Calculated properties

* CHC adsorbed on N/Ti-terminated TiN(100): rev-vdW-DF2 shortest bond from adsorbate C to surface Ti 2.12 Å, C-C bond length within the adsorbate 1.23 Å, C-H bond length within the adsorbate 1.07 Å
* CH2N adsorbed on Si/Ti-terminated C54-TiSi2(131) (axes a < b < c): rev-vdW-DF2 shortest bond from adsorbate C to surface Ti 2.19 Å, shortest bond from adsorbate N to surface Si 1.76 Å, shortest bond from adsorbate N to surface Ti 2.02 Å, C-H bond length within the adsorbate 1.10 Å, C-N bond length within the adsorbate 1.40 Å
* MgCp2 adsorbed on bare anatase TiO2(101), molecular adsorbate, areal density 0.86 nm⁻²: r²SCAN+rVV10 (remark: partly dissociated, with a bond stretched by over 18%) shortest bond from adsorbate C to surface Ti 2.38 Å, shortest bond from adsorbate Mg to surface O 1.98 Å, largest change in Mg-C bond length on adsorption 0.999 Å, largest change in C-C bond length on adsorption -0.030 Å